## gaseous Cr(PF3), name: (trifluorophosphine)chromium
ωB97M-V//ωB97X-D3(BJ) results
Cr(4s) character of the hole left by vertical ionisation: 77 %
P(3s) character of the hole left by vertical ionisation: 9 %
Cr(3d) character of the hole left by vertical ionisation: 5 %
fraction of the orbital vacated by vertical ionization not spanned by the occupied free-atom shells: 7 %
rms radius of the orbital vacated by ionization without geometry relaxation: 2.0 Å

## gaseous Cr(OH), name: hydroxochromium
ωB97M-V//ωB97X-D3(BJ) results
Cr(4s) character of the hole left by vertical ionisation: 60 %
Cr(3d) character of the hole left by vertical ionisation: 30 %
fraction of the orbital vacated by vertical ionization not spanned by the occupied free-atom shells: 6 %
rms radius of the orbital vacated by ionization without geometry relaxation: 1.6 Å